| crystal | symmetry | functional | CIELAB lightness | a* (CIELAB colour) | CIELAB b* | chroma (C*_ab) |
|---|---|---|---|---|---|---|
| InCuPd2 | P4/mmm, No. 123 | r2SCAN | 82 | 0.00 | 4 | 4 |
| La4Sr2As3O2 | I4/mmm, No. 139 | r²SCAN+rVV10 | 57 | 4 | -11 | 12 |
| In4Pd5Mg | P4/mmm, No. 123 | r2SCAN | 73 | 9 | 7 | 11 |
| MgCo4Zn8 | I4/mmm | r2SCAN | 77 | 2 | 0.00 | 2 |
| CaZn5Ga2 | Immm | r2SCAN | 80 | 4 | -7 | 8 |
| Sc2BaAs2O | P4/mmm, No. 123 | r2SCAN | 61 | 3 | -7 | 7 |
| InCuCa4 | C2/c, No. 15 | r2SCAN | 85 | -2 | 8 | 8 |
| W2IrB2 | Immm | r2SCAN | 81 | 2 | 2 | 3 |